Computed values

Q: What does HSE06-D3(BJ)//r²SCAN+rVV10 give for the reaction O-H* + HfCpCl3 → O-HfCl3* + CpH (HfCpCl3 = trichloro(cyclopentadienyl)hafnium) at a full inhibitor layer of bis(dimethylamino)dimethylsilane (bound by SiMe2(NMe2)2 + H* → SiC4H12N* + C2H7N; 1.7 per nm²), less one molecule per cell, on amorphous HfO2 with 6.7 OH per nm² (1.19 nm² cell) (remark: not checked against measurements; one patch of a glass that a learned potential made; other bonds change too)?
A: The reaction energy from the separated reactants to the separated products is -0.86 eV.

Q: What does rev-vdW-DF2 give for the decomposition of surface-bound CHCHCHCCHCHC to surface-bound CCHCHCCHCHC and hydrogen adatom on Rh(211) (remark: not checked against measurements)?
A: The reaction energy E_rxn, non-interacting separate adsorbates is -0.55 eV.

Q: What does r²SCAN+rVV10 give for the reaction [C5H8O2]H* + RuO4 → [C5H8O2]ORuO2(OH)* at a full inhibitor layer of pivalic acid (bound by tBuCOOH + NH2* → C5H9O2* + NH3; 3.4 per nm²) on a-Si3N4 with 4.3 NH2/nm² and 4.3 NH/nm² (lateral cell area: 1.16 nm²) (remark: not checked against measurements; its edge-sharing tetrahedra may be unusually reactive; one patch of a glass that a learned potential made; the slab has a lower form)?
A: The reaction energy before product desorption, relative to the separated reactants is -1.06 eV.

Task: estimate the rev-vdW-DF2//r²SCAN+rVV10 result for the reaction SiMe3(NMe2) → SiMe3* + NMe2* (SiMe3(NMe2) = (dimethylamino)trimethylsilane) on clean Cu(111) (lateral cell area: 0.88 nm²) (remark: not checked against measurements).
Answer: reaction energy before product desorption, relative to the separated reactants -0.03 eV

Q: What does optB88-vdW//rev-vdW-DF2 give for the reaction TiBr4* + SiCl3* → TiBr3* + SiBrCl3* on Si/Ti-terminated C54-TiSi2(131) (axes a < b < c) (remark: this method puts whole depositions too far uphill)?
A: The reaction energy E_rxn, non-interacting separate adsorbates is 1.53 eV.

Task: estimate the r²SCAN+rVV10//rev-vdW-DF2 result for MoOBr3(a) → MoBr3(a) + O(a) on the Si-terminated (112) face of the tetragonal polymorph of MoSi2 (remark: this method puts whole depositions too far uphill).
Answer: reaction energy E_rxn, non-interacting separate adsorbates -0.75 eV

Q: What does optB88-vdW//rev-vdW-DF2 give for the SiHCl3* → SiHCl2* + Cl* step on ruthenium/silicon-terminated CsCl-type RuSi(110) (remark: not checked against measurements)?
A: The reaction energy E_rxn, non-interacting separate adsorbates is -0.92 eV.

Task: estimate the rev-vdW-DF2 result for conversion of the ring substituent C(CH)(CH3) to C(C)(CH3) in adsorbed cyclo[C(C(CH)(CH3))CCHC(CH3)(O)CHCH], with release of H* onto Ru(10-11) (remark: not checked against measurements).
Answer: reaction energy E_rxn, non-interacting separate adsorbates -0.19 eV

Task: estimate the optB88-vdW//r²SCAN+rVV10 result for the reaction Mo-[C5H13O2Si]* + MoO2Cl2 → Mo-MoOCl2(O[C5H13O2Si])* at a full inhibitor layer of trimethoxy(propyl)silane (bound by Si(nPr)(OMe)3 → SiC5H13O2* + CH2O* + ½ H2; 2.0 per nm²) on bare Mo(110) (1.54 nm² cell) (remark: not checked against measurements).
Answer: reaction energy before product desorption, relative to the separated reactants -1.88 eV

Task: estimate the RPBE//rev-vdW-DF2 result for the reaction Ir(cod)* → Ir(cyclo[CH2CH2CHCHCH2CHCHCH])* + H* on Al/Ir-terminated IrAl(110) (cod: 1,5-cyclooctadiene) (remark: this method puts whole depositions too far uphill).
Answer: reaction energy E_rxn, non-interacting separate adsorbates 0.26 eV

Q: What does RPBE//r²SCAN+rVV10 give for the reaction RuO4 → RuO3* + O* (dissociative adsorption) on TiN(100) surface without adsorbates (1.16 nm² slab cell) (remark: not checked against measurements; other bonds change too)?
A: The ΔE_rxn from the separated reactants to the product is -5.34 eV.

Task: estimate the optB88-vdW//rev-vdW-DF2 result for the reaction RhCp(CO)2* → Rh(CO)2* + (Cp)* on Si-terminated MnP-type RhSi(011) (axes b < a < c) (remark: this method puts whole depositions too far uphill).
Answer: reaction energy E_rxn, non-interacting separate adsorbates -0.94 eV

Q: What does RPBE//rev-vdW-DF2 give for adsorbed MoF5 + adsorbed H → adsorbed MoF4 + adsorbed HF on Si-terminated Mo3Si(110) (remark: this method puts whole depositions too far uphill; a bond is so stretched that an adsorbate may be little more than its pieces)?
A: The reaction energy E_rxn, non-interacting separate adsorbates is -0.04 eV.

Task: estimate the rev-vdW-DF2//r²SCAN+rVV10 result for the etch step (*Si)SiF3 + HF(g) → *SiH + SiF4(g) (HF breaking the last Si-Si back bond; once the site has reacted with 2 F2) on fluorine-terminated silicon (110) with one Si-F bond per top-layer atom (periodic slab with a lateral area of 1.25 nm²) (remark: not checked against measurements; may include the relief of strain in an etched pit).
Answer: reaction energy from separated reactants to separated products -2.47 eV, final-state energy relative to the separated reactants (products still adsorbed) -2.58 eV and desorption energy of the gas-phase product 0.11 eV

Q: What does rev-vdW-DF2 give for Al(CH3)2F(a) → Al(CH3)F(a) + CH3(a) on the tungsten (110) surface (remark: this method puts whole depositions too far uphill; a bond is so stretched that an adsorbate may be little more than its pieces)?
A: The reaction energy E_rxn, non-interacting separate adsorbates is -0.38 eV.

Task: estimate the rev-vdW-DF2 result for the reaction Ir(cod)(Cp)* + O* → Ir(cyclo[CCHCHCHCH])(cod)* + OH* on Ir(211) (cod: 1,5-cyclooctadiene) (remark: this method puts whole depositions too far uphill).
Answer: reaction energy E_rxn, non-interacting separate adsorbates -2.99 eV

Task: estimate the optB88-vdW//r²SCAN+rVV10 result for the reaction MoF6 → MoF5* + F* at a full inhibitor layer of ethanol (bound by EtOH + OH* → C2H5O* + H2O; 3.4 per nm²), less one molecule per cell, on amorphous SiO2 with 4.1 OH/nm² (lateral cell area: 1.45 nm²) (remark: not checked against measurements; a product has no bond to the surface, and might desorb; one patch of a glass that a learned potential made; the slab has a lower form).
Answer: reaction energy before product desorption, relative to the separated reactants -0.90 eV

Task: estimate the r²SCAN+rVV10//rev-vdW-DF2 result for cyclo[CCCHCHCH]* → CCHCHCHC* on the Al/Rh-terminated (110) surface of RhAl (remark: not checked against measurements).
Answer: reaction energy E_rxn, non-interacting separate adsorbates 0.31 eV

Task: estimate the HSE06-D3(BJ)//r²SCAN+rVV10 result for the reaction O-H* + RuCpEt(CO)2 → O-RuEt(CO)2* + CpH (RuCpEt(CO)2 = dicarbonyl(cyclopentadienyl)(ethyl)ruthenium) on amorphous TiO2 with 4.1 OH per nm² (1.46 nm² cell) (remark: not checked against measurements; one patch of a glass that a learned potential made).
Answer: reaction energy before product desorption, relative to the separated reactants -0.27 eV, reaction energy from the separated reactants to the separated products 0.72 eV, annealed-surface reaction energy, separated reactants to separated products 0.67 eV and product desorption energy 0.99 eV

Task: estimate the HSE06-D3(BJ)//r²SCAN+rVV10 result for the reaction OH* + MeSO3H → O3SMe* + H2O (surface group's replacement) on hydroxylated bixbyite Y2O3(111), with 3.1 bridging OH per nm² (1.94 nm² cell) (remark: not checked against measurements; the product isn't quite the equation's).
Answer: reaction energy from separated reactants to separated products -1.76 eV, reaction energy excluding product desorption (separated reactants to adsorbed products) -2.80 eV and E_des of the gaseous product 1.04 eV

Q: What does RPBE//r²SCAN+rVV10 give for the reaction AsH3(g) → AsH2* + H* (dissociative adsorption) at the two atoms of one dimer (bare Si and bare Si) on clean Si(001)-(2×1) with one subsurface Sn atom just below the reaction site (2.36 nm² slab cell) (remark: not checked against measurements)?
A: The ΔE_rxn from the separated reactants to the product is -1.86 eV.

Task: estimate the r²SCAN+rVV10//rev-vdW-DF2 result for NiCl* → Ni* + Cl* on NiSi(111) (Ni/Si termination) (remark: this method puts whole depositions too far uphill).
Answer: reaction energy E_rxn, non-interacting separate adsorbates -0.16 eV

Task: estimate the PBE0-D3(BJ) on r²SCAN+rVV10 geometries result for the reaction Si-Si + H2 → Si-H + H-Si of one molecule with one Si-Si bond in a-Si:H with C_H = 10 at.% (simulation cell: H12Si108) (selected typical bond: 2.44 Å, target Si coordination: 4 Si, leaving Si coordination: 4 Si, angles to the bond at the leaving atom: 99°, 107°, 132°) (remark: the same calculation in r2SCAN+rVV10 missed its lab check on reaction energies; a learned potential made the glass; some cells of the glass have a lower form).
Answer: product-state energy with the free molecule plus empty glass as the zero of energy (negative = more stable) 0.59 eV

Q: What does optB88-vdW//rev-vdW-DF2 give for the reaction H2* + Cl* → HCl* + H* on Al/Sc-terminated Al3Sc(111) (remark: not checked against measurements)?
A: The reaction energy E_rxn, non-interacting separate adsorbates is 1.27 eV.

Task: estimate the optB88-vdW//rev-vdW-DF2 result for Ta(CH2)(CH3)(ads) → Ta(CH3)(ads) + CH2(ads) on TaSi2(10-12) with Si termination (remark: this method puts whole depositions too far uphill; the surface itself rearranges).
Answer: reaction energy E_rxn, non-interacting separate adsorbates 0.03 eV

Q: What does r²SCAN+rVV10 give for the reaction [C4H9S]* + MoO2Cl2 → Cl* + [C4H9S]MoO2Cl at a full inhibitor layer of butanethiol (bound by BuSH + OH* → C4H9S* + H2O; 5.2 per nm²) on amorphous InGaZnO4 with 6.9 OH/nm² (lateral cell area: 1.16 nm²) (remark: not checked against measurements; one patch of a glass that a learned potential made; the slab has a lower form)?
A: The reaction energy before product desorption, relative to the separated reactants is -0.73 eV and the reaction energy from the separated reactants to the separated products is 0.15 eV.

Task: estimate the rev-vdW-DF2 result for the elementary step Mo(NH)(OH)* + H* → Mo(NH)* + H2O* on β-Mo2N(001) with mixed Mo/N termination (remark: this method puts whole depositions too far uphill; the program warned about an electronic state).
Answer: reaction energy E_rxn, non-interacting separate adsorbates 2.01 eV